Simulation summary

hexagonal lanthanum sesquioxide, defect pair of Si incorporated on the La sublattice and Y incorporated on the La sublattice, charge +1, C1 but nearly Cs symmetry, local vibrational mode: the 2nd highest of 4 / DFT (r2SCAN) (remark: its lab check passed, but had no case like this) / harmonic vibrational frequency shift on substituting ³⁰Si for the defect's ²⁸Si: -13.1 1/cm
cubic scandium sesquioxide (Ia-3, #206), defect pair of Al incorporated on the Sc sublattice and a H interstitial defect, charge +1, C1 symmetry, local vibrational mode: the 2nd highest of 3, a bend or wag of H across its bond to O / DFT (r2SCAN) / H→D isotope shift of the defect's harmonic vibrational frequency: -285.1 1/cm / ν(H)/ν(D) (harmonic, H → D at the defect): 1.364
alpha-quartz GeO2 (P3121), N on O's site next to P on Ge's site, charge 0, C1 symmetry, local vibrational mode: the 4th highest of 7, in a phonon gap / DFT (r2SCAN) (remark: its lab check passed, but had no case like this) / Δω_harm (¹⁴N → ¹⁵N at the defect N): -0.9 1/cm
germanium, defect pair of a substitutional C dopant and an O interstitial defect, at the measured lattice, charge 0, Cs symmetry, local vibrational mode: the 2nd highest of 5 / DFT (r2SCAN) / ν_harm(¹⁸O) − ν_harm(¹⁶O) for isotopic substitution of the defect O: -0.7 1/cm / harmonic vibrational frequency shift on substituting ¹³C for the defect's ¹²C: -22.2 1/cm
4H-carborundum, defect pair of a C-on-Si antisite and P incorporated on the Si sublattice, 4H polytype, charge -1, C1 symmetry, local vibrational mode: the only one found about its light atoms, mainly a stretch of C-P / DFT (r2SCAN) (remark: further local modes may be missing; may lie within the host's longitudinal optical band) / isotopic shift Δω in the harmonic approximation (¹³C relative to ¹²C at a site 1.71 Å from the P of the defect): -28.6 1/cm
gallium mononitride, defect pair of B incorporated on the Ga sublattice and a N interstitial, charge +3, Cs symmetry, local vibrational mode: the 6th highest of 13 / DFT (r2SCAN) (remark: may lie within the host's longitudinal optical band) / harmonic vibrational frequency shift on substituting ¹⁰B for the defect's ¹¹B: 0.9 1/cm / Δω_harm (¹⁴N → ¹⁵N at an N site 1.45 Å from the defect B): -4.2 1/cm
bixbyite diindium trioxide, F interstitial defect, charge 0, C1 symmetry, local vibrational mode: the highest of 2, mostly of atoms other than the defect's F / DFT (r2SCAN) (remark: its lab check passed, but had no case like this) / Δω_harm (¹⁶O → ¹⁸O at an O site 2.47 Å from the defect F): -21.5 1/cm
cadmium(II) telluride, defect pair of Cl incorporated on the Te sublattice and Na incorporated on the Cd sublattice, charge 0, C3v symmetry, local vibrational mode: the highest of 2, shared by the defect's Cl and Na / DFT (r2SCAN) (remark: the cell may be too small) / isotope shift of the harmonic wavenumber for ³⁷Cl in place of ³⁵Cl at the defect's Cl: -1.3 1/cm
indium monophosphide, defect pair of Mg incorporated on the In sublattice and a P-on-In antisite, charge 0, C1 symmetry, local vibrational mode: the 3rd highest of 12 found about its light atoms / DFT (r2SCAN) (remark: further local modes may be missing; less sure, as it changed much with one k-point; may lie within the host's longitudinal optical band) / harmonic wavenumber shift Δν̃ of the ²⁶Mg-labelled defect relative to the ²⁴Mg defect: -1.6 1/cm
aluminium arsenide, O incorporated on the As sublattice, charge -1, Cs symmetry, local vibrational mode: the 2nd highest of 8 / DFT (r2SCAN) / ν_harm(¹⁸O) − ν_harm(¹⁶O) for isotopic substitution of the defect O: -8.5 1/cm
gallium monoarsenide, defect pair of an As-on-Ga antisite and C incorporated on the As sublattice, charge 0, C3v symmetry, local vibrational mode: the 2nd highest of 2 / DFT (r2SCAN) / harmonic vibrational frequency shift on substituting ¹³C for the defect's ¹²C: -16.2 1/cm
C-type yttrium sesquioxide, defect pair of a H interstitial defect and an O interstitial, charge -1, C1 symmetry, local vibrational mode: the 4th highest of 5 / DFT (r2SCAN) (remark: its lab check passed, but had no case like this; may lie within the host's longitudinal optical band) / ν_harm(¹⁸O) − ν_harm(¹⁶O) for isotopic substitution of the defect O: -3.4 1/cm / Δω_harm (¹⁶O → ¹⁸O, one O at 2.44 Å from the defect O): -12.2 1/cm
gallium monophosphide, defect pair of Si incorporated on the Ga sublattice and Si incorporated on the Ga sublattice, charge 0, Cs symmetry, local vibrational mode: the 4th highest of 6, shared by the defect's Si and Si / DFT (r2SCAN) (remark: the structure may be metastable in r2SCAN) / isotopic shift of the harmonic frequency on replacing both ²⁸Si atoms of the defect with ³⁰Si: -9.4 1/cm
wurtzite ZnO (P63mc), Al on Zn's site next to Cu on Zn's site, charge +1, Cs symmetry, local vibrational mode: the highest of 7, mainly a stretch of O-Al / DFT (r2SCAN) (remark: its lab check passed, but had no case like this) / Δω_harm (¹⁶O → ¹⁸O at an O site 1.77 Å from the defect Al): -20.4 1/cm
β-Ga2O3 (C2/m), Li on Ga's site next to Si on Ga's site, charge -1, at a 4-fold site of Ga and a 6-fold site of Ga, C1 symmetry, local vibrational mode: the 2nd highest of 4, mainly a stretch of O-Si / DFT (r2SCAN) (remark: its lab check passed, but had no case like this) / harmonic vibrational frequency shift on substituting ³⁰Si for the defect's ²⁸Si: -9.7 1/cm / Δω_harm (¹⁶O → ¹⁸O at an O site 1.66 Å from the defect Si): -15.6 1/cm
2H-moly disulfide (P6_3/mmc, #194), defect pair of F incorporated on the S sublattice and N incorporated on the S sublattice, 2H polytype, at the measured lattice, charge -1, Cs symmetry, local vibrational mode: the 2nd highest of 5 / DFT (r2SCAN) / Δω_harm (¹⁴N → ¹⁵N at the defect N): -18.4 1/cm
monoclinic indium gallium zinc oxide (P2/m, #10), defect pair of Al incorporated on the Ga sublattice and an O interstitial, Ga and Zn ordered in rows, charge -2, C1 symmetry, local vibrational mode: the highest of 3 found about its light atoms / DFT (r2SCAN) (remark: its lab check passed, but had no case like this; the structure may be metastable in r2SCAN) / ν_harm(¹⁸O) − ν_harm(¹⁶O) for isotopic substitution of the defect O: -2.1 1/cm / Δω_harm (¹⁶O → ¹⁸O at an O site 1.75 Å from the defect Al): -27.2 1/cm
zinc monoselenide, defect pair of Li incorporated on the Zn sublattice and Li incorporated on the Zn sublattice, charge 0, Cs symmetry, local vibrational mode: the 3rd highest of 4 / DFT (r2SCAN) / harmonic wave-number shift on replacing ⁷Li by ⁶Li at both of the defect's Li: 32.3 1/cm